When a Ga atom (neighbours O at 1.91, 1.93, 2.05, 2.07 and 2.13 Å; H at 1.62 Å; nearest metal In at 2.97 Å; 1.62 Å from the defect) at an O vacancy holding one H (charge -1; as H on metal; the missing O was bonded to 3 In and 1 Ga; nearest metals In at 1.6 Å, In at 1.8 Å, In at 2.2 Å, Zn at 3.5 Å and Ga at 3.6 Å) in amorphous InGaZnO4 is calculated with HSE06 ΔSCF on r2SCAN geometries (remark: not checked against measurements; a learned potential made the glass; metals trap two of the electrons, and in HSE06 such forms are almost never as stable as charge +1; without the cell's charged background, about 0.2 eV higher per unit of positive charge), the Ga 2p BE shift vs. mean Ga BE of the defect-free film is -0.43 eV.
We ran LAK ΔSCF on r2SCAN geometries on a Ga atom (neighbours O at 1.87, 2.01, 2.04 and 2.05 Å; H at 1.52 Å; nearest metal Ga at 3.10 Å; 1.52 Å from the defect) at an O vacancy holding two H (charge 0; as two H on metals; the missing O was bonded to 3 Ga; nearest metals Ga at 1.8 Å, Ga at 1.8 Å, Ga at 2.5 Å, Ga at 3.1 Å and Ga at 3.5 Å) in Ga2O3 with an amorphous structure (remark: not checked against measurements; a learned potential made the glass) and found that its Ga 2p BE shift vs. mean Ga BE of the defect-free film is -0.37 eV.